Relaxed structures from a DFT study of Ru on Ga's site in GaP (F-43m)

They can include metastable forms, forms that only their symmetry keeps from distorting, and reference structures, such as a clean host or a free molecule. Many lattices were held, and may come from another functional. Learned potentials proposed many of the starting structures, and made any amorphous part.

A supercell with the defect (107 Ga, 108 P and 1 Ru atoms, charge -1), relaxed in HSE06:
216
Lattice="0 0 16.3558 0 16.3559 0 -16.3559 0 0" pbc="T T T"
Ga -5.449 0.009 0.002
Ga -13.689 2.666 0.01
Ga -8.182 2.726 0.003
Ga -2.83 2.831 -0.001
Ga -10.924 5.432 0.003
Ga -0.01 5.449 0.002
Ga -5.492 5.492 0.005
Ga -13.63 8.173 0.004
Ga -8.18 8.18 0.006
Ga -2.726 8.182 0.003
Ga -16.345 10.906 0.005
Ga -10.87 10.869 0.007
Ga -5.432 10.924 0.003
Ga -13.532 13.532 0.006
Ga -8.173 13.63 0.004
Ga -2.666 13.689 0.01
Ga -10.906 16.345 0.004
P -15.128 1.207 1.214
P -1.207 15.127 1.216
P -9.542 1.359 1.365
P -4.1 1.382 1.361
P -12.299 4.056 1.354
P -6.822 4.094 1.367
P -1.382 4.1 1.362
P -14.996 6.813 1.364
P -9.55 6.805 1.362
P -4.094 6.823 1.367
P -12.261 9.531 1.368
P -6.805 9.55 1.362
P -1.359 9.542 1.365
P -14.97 12.248 1.368
P -9.531 12.261 1.368
P -4.056 12.299 1.354
P -12.248 14.97 1.368
P -6.813 14.996 1.364
Ga -13.68 0.002 2.649
Ga -16.35 2.662 2.638
Ga -0.002 13.679 2.65
Ga -2.662 16.349 2.638
Ga -8.177 -0.001 2.729
Ga -10.919 2.716 2.724
Ga -5.458 2.725 2.731
Ga -13.639 5.435 2.723
Ga -8.187 5.448 2.73
Ga -2.726 5.458 2.731
Ga -10.906 8.167 2.731
Ga -5.448 8.187 2.73
Ga 0 8.177 2.729
Ga -13.627 10.892 2.736
Ga -8.168 10.906 2.731
Ga -2.716 10.919 2.724
Ga -10.892 13.627 2.736
Ga -5.435 13.639 2.723
P -12.296 1.345 4.057
P -6.818 1.363 4.096
P -1.363 1.362 4.066
P -15.012 4.053 4.051
P -9.552 4.082 4.088
P -4.091 4.091 4.091
P -12.274 6.803 4.089
P -6.817 6.817 4.088
P -1.363 6.818 4.096
P -14.992 9.534 4.099
P -9.539 9.539 4.089
P -4.082 9.551 4.088
P -12.263 12.263 4.093
P -6.803 12.274 4.089
P -1.345 12.295 4.058
P -14.989 14.989 4.069
P -9.534 14.992 4.099
P -4.053 15.012 4.051
Ga -10.924 0 5.437
Ga -5.428 -0.001 5.433
Ga -13.641 2.714 5.431
Ga -2.717 2.717 5.437
Ga 0 5.428 5.433
Ga 0 10.924 5.437
Ga -13.636 13.636 5.441
Ga -2.714 13.64 5.431
Ga -16.354 16.354 5.425
Ga -8.188 2.722 5.455
Ga -10.912 5.443 5.454
Ga -5.453 5.452 5.451
Ga -13.633 8.166 5.457
Ga -8.178 8.177 5.452
Ga -2.722 8.187 5.455
Ga -10.902 10.902 5.454
Ga -5.444 10.912 5.454
Ga -8.166 13.633 5.457
P -14.998 1.357 6.809
P -9.557 1.358 6.812
P -4.081 1.363 6.813
P -12.28 4.076 6.808
P -6.819 4.089 6.813
P -1.363 4.081 6.813
P -14.999 6.798 6.812
P -9.544 6.812 6.812
P -4.089 6.819 6.813
P -12.268 9.537 6.816
P -6.812 9.544 6.812
P -1.358 9.557 6.812
P -14.993 12.273 6.815
P -9.537 12.268 6.816
P -4.076 12.28 6.808
P -12.273 14.993 6.815
P -6.798 14.999 6.812
P -1.357 14.998 6.809
Ga -8.18 0 8.17
Ga -2.717 0.001 8.181
Ga -10.921 2.717 8.18
Ga -5.451 2.724 8.172
Ga -0.001 2.717 8.181
Ga -13.639 5.434 8.181
Ga -8.183 5.45 8.177
Ga -2.724 5.451 8.172
Ga -10.906 8.173 8.178
Ga -5.45 8.182 8.177
Ga 0 8.18 8.17
Ga -13.632 10.905 8.176
Ga -8.173 10.906 8.178
Ga -2.717 10.921 8.181
Ga -10.905 13.632 8.176
Ga -5.434 13.638 8.181
Ga 0.002 13.639 8.181
Ga -13.639 16.354 8.181
P -6.819 1.363 9.535
P -9.551 4.085 9.534
P -4.091 4.091 9.536
P -12.272 6.805 9.535
P -6.818 6.818 9.536
P -1.363 6.819 9.535
P -14.995 9.543 9.541
P -9.539 9.539 9.537
P -4.085 9.551 9.534
P -12.267 12.267 9.541
P -6.806 12.272 9.535
P -9.543 14.995 9.541
P -12.282 1.359 9.555
P -1.359 1.359 9.555
P -14.997 4.074 9.555
P -1.359 12.282 9.555
P -14.998 14.998 9.556
P -4.074 14.997 9.555
Ga -5.45 0.008 10.905
Ga -0.001 0.001 10.94
Ga -13.652 2.704 10.941
Ga -8.187 2.724 10.897
Ga -2.73 2.73 10.907
Ga -10.914 5.444 10.904
Ga -0.008 5.45 10.905
Ga -5.455 5.455 10.9
Ga -13.633 8.17 10.898
Ga -8.178 8.178 10.903
Ga -2.724 8.187 10.897
Ga -16.35 10.915 10.915
Ga -10.902 10.902 10.901
Ga -5.444 10.914 10.904
Ga -13.629 13.629 10.912
Ga -8.17 13.633 10.898
Ga -2.704 13.652 10.942
Ga -10.915 16.35 10.915
P -15.008 1.349 12.329
P -9.545 1.361 12.266
P -4.095 1.373 12.27
P -12.272 4.083 12.274
P -6.829 4.094 12.256
P -1.373 4.095 12.27
P -14.995 6.811 12.265
P -9.546 6.811 12.26
P -4.094 6.829 12.256
P -12.264 9.529 12.257
P -6.812 9.546 12.26
P -1.361 9.545 12.266
P -14.987 12.275 12.286
P -9.529 12.264 12.257
P -4.083 12.273 12.274
P -12.275 14.987 12.286
P -6.811 14.995 12.265
P -1.349 15.008 12.329
Ga -8.178 0 13.629
Ga -10.912 2.717 13.637
Ga -5.467 2.738 13.624
Ga -13.64 5.443 13.637
Ga -8.187 5.452 13.629
Ga -2.738 5.466 13.624
Ga -10.905 8.17 13.63
Ga -5.453 8.187 13.629
Ga 0 8.178 13.629
Ga -13.62 10.891 13.627
Ga -8.17 10.905 13.63
Ga -2.716 10.912 13.637
Ga -10.891 13.62 13.627
Ga -5.443 13.64 13.637
Ga -2.724 0.049 13.677
Ga -0.048 2.724 13.677
Ga -16.308 13.652 13.702
Ga -13.652 16.308 13.702
P -12.266 1.356 15
P -6.82 1.367 14.991
P -15.001 4.088 14.998
P -9.546 4.086 14.994
P -4.164 4.164 14.974
P -12.27 6.81 14.993
P -6.837 6.836 14.986
P -1.367 6.82 14.991
P -14.99 9.536 14.992
P -9.525 9.525 14.987
P -4.086 9.546 14.994
P -12.2 12.2 14.975
P -6.81 12.27 14.993
P -1.356 12.266 15
P -9.536 14.989 14.992
P -4.088 15.001 14.998
P -1.473 1.473 15.089
P -14.921 14.921 15.159
Ru -0.022 0.021 16.094
